Simulation summary

At the r2SCAN+rVV10 level, a surface W atom (bonded to 10 W, and to O of the adsorbate; 0.1 Å above the adsorbate-free surface's top heavy atom) beside reacted AlMe2(OiPr) (split into C4H10AlO (on W) and CH3 (on W)) on clean W(110) (0.88 nm⁻² coverage) (remark: other products may be lower) shows a shortest bond length W-W of 2.74 Å, a longest bond length W-W of 3.24 Å and a bond length W-O (to the adsorbate) of 2.13 Å.